Calculated properties

Al3 Mn4 Si5 [P4mm, No. 99] (double counting: fixed, bands: r2scan, kelvin: 600) was studied in r²SCAN+DMFT at 600 K with a fixed double counting, where its relative change in ρ at one-tenth of the assumed scattering rate equals 58 %.
Within r²SCAN+DMFT at 600 K with a fixed double counting, Fe2 Ga6 Ru9 Ta1 [P3̄1m, No. 162] (double counting: fixed, bands: r2scan, kelvin: 600) is found to have a relative change in ρ at one-tenth of the assumed scattering rate of 27 % and a κel (DMFT, PM phase, T = 600 K) of 11.0 W/m·K.
kagome FeSn [P6/mmm, No. 191] (double counting: fixed, bands: r2scan, kelvin: 600) was studied in r²SCAN+DMFT at 600 K with a fixed double counting, where its relative change in ρ at one-tenth of the assumed scattering rate equals 13 % and its κel (DMFT, PM phase, T = 600 K) equals 9.0 W/m·K.
Al4 Fe17 Ga4 V7 [I4mm, No. 107] was studied in r²SCAN+DMFT at 600 K with a fixed double counting, where its relative change in ρ at one-tenth of the assumed scattering rate equals 37 % and its κel (DMFT, PM phase, T = 600 K) equals 2.5 W/m·K.
B4 Ca1 Mn1 [Cmmm, No. 65] was studied in r²SCAN+DMFT at 600 K with a fixed double counting, where its relative change in ρ at one-tenth of the assumed scattering rate equals 23 % and its κel (DMFT, PM phase, T = 600 K) equals 4.3 W/m·K.
Fe4 Zn9 [I4̄3m, No. 217] was studied in r²SCAN+DMFT at 600 K with a fixed double counting, where its relative change in ρ at one-tenth of the assumed scattering rate equals 1 % and its κel (DMFT, PM phase, T = 600 K) equals 9.2 W/m·K.
As2 Fe2 Mn3 S1 [I4/mmm, No. 139] (double counting: fixed, bands: r2scan, kelvin: 600) was studied in r²SCAN+DMFT at 600 K with a fixed double counting, where its relative change in ρ at one-tenth of the assumed scattering rate equals 2 %, its paramagnetic PF (DMFT, 600 K) equals 1.1 μW/(cm K²) and its κel (DMFT, PM phase, T = 600 K) equals 5.2 W/m·K.
Within r²SCAN+DMFT at 600 K with a fixed double counting, Fe3CoGe4 [R3] (double counting: fixed, bands: r2scan, kelvin: 600) is found to have a relative change in ρ at one-tenth of the assumed scattering rate of 8 % and a κel (DMFT, PM phase, T = 600 K) of 4.5 W/m·K.
Within r²SCAN+DMFT at 600 K, CoMoN2 [P63/mmc] (double counting: following, bands: r2scan, kelvin: 600) is found to have a relative change in ρ at one-tenth of the assumed scattering rate of 48 %.
Within r²SCAN+DMFT at 600 K, Mg2MnCu3Sb3 [Imm2] (double counting: following, bands: r2scan, kelvin: 600) is found to have a relative change in ρ at one-tenth of the assumed scattering rate of 84 %.
Mn3 Sb1 [I4/mmm, No. 139] was studied in r²SCAN+DMFT at 600 K with a fixed double counting, where its relative change in ρ at one-tenth of the assumed scattering rate equals 0.00 %, its paramagnetic PF (DMFT, 600 K) equals 0.0 μW/(cm K²) and its κel (DMFT, PM phase, T = 600 K) equals 6.6 W/m·K.
Within r²SCAN+DMFT at 600 K, Ag2 Mn1 [Immm, No. 71] (double counting: following, bands: r2scan, kelvin: 600) is found to have a relative change in ρ at one-tenth of the assumed scattering rate of 31 %, a paramagnetic PF (DMFT, 600 K) of 7.6 μW/(cm K²) and a κel (DMFT, PM phase, T = 600 K) of 41.0 W/m·K.
Within r²SCAN+DMFT at 600 K, orthorhombic GdNiO₃ is found to have a relative change in ρ at one-tenth of the assumed scattering rate of 24 % and a κel (DMFT, PM phase, T = 600 K) of 5.4 W/m·K.
Within r²SCAN+DMFT at 600 K, VO2(M1) [P21/c] is found to have a relative change in ρ at one-tenth of the assumed scattering rate of 40 % and a κel (DMFT, PM phase, T = 600 K) of 5.9 W/m·K.
Mn1 Sn2 [I4/mcm, No. 140] (double counting: fixed, bands: r2scan, kelvin: 600) was studied in r²SCAN+DMFT at 600 K with a fixed double counting, where its relative change in ρ at one-tenth of the assumed scattering rate equals 3 %, its paramagnetic PF (DMFT, 600 K) equals 0.3 μW/(cm K²) and its κel (DMFT, PM phase, T = 600 K) equals 13.0 W/m·K.
Co3 Sn2 V2 [I4/mmm, No. 139] was studied in r²SCAN+DMFT at 600 K with a fixed double counting, where its relative change in ρ at one-tenth of the assumed scattering rate equals 52 %.